Calculated properties

crystal  symmetry  case  functional  remark  result
AlGeO6Si  P2  -  DFT-PBEsol  -  mean density of states in a window of roughly ±0.2 eV centred on EF 0.744 states/eV per atom
C3GePb4  P-43m  -  DFT-r2SCAN  -  mean density of states in a window of roughly ±0.2 eV centred on EF 0.139 states/eV per atom; arithmetic mean of the Voigt and Reuss shear moduli 36.86 GPa; E_VRH 94.33 GPa; C11 106.7 GPa; C12 53.63 GPa; C44 45.91 GPa
InMg5  R32  at the lattice parameters of Mg5Au  WC  doubtful  mean density of states in a window of roughly ±0.2 eV centred on EF 0.397 states/eV per atom
Si4Ta2TiV  P2/m  -  DFT-PBEsol  -  mean density of states in a window of roughly ±0.2 eV centred on EF 0.683 states/eV per atom
CuO4Sn3  P4mm  at the lattice parameters of CdSn3O4  DFT (LDA)  -  mean density of states in a window of roughly ±0.2 eV centred on EF 0.228 states/eV per atom
CdLuSn  F-43m  -  DFT-PBE  -  mean density of states in a window of roughly ±0.2 eV centred on EF 0.658 states/eV per atom; mean Fermi velocity ⟨vF⟩ 6.098 10⁵ m/s
CGePb2  P63mc  uniaxial [1-100] strain of +2.4%  DFT-PBE  -  mean density of states in a window of roughly ±0.2 eV centred on EF 0.395 states/eV per atom; total energy per atom referenced to zero strain 1.899 meV atom⁻¹; uniaxial tensile stress (negative in compression) 1.040 GPa
C2Ge2Si3Sn  P3m1  -  DFT (LDA)  -  mean density of states in a window of roughly ±0.2 eV centred on EF 0.186 states/eV per atom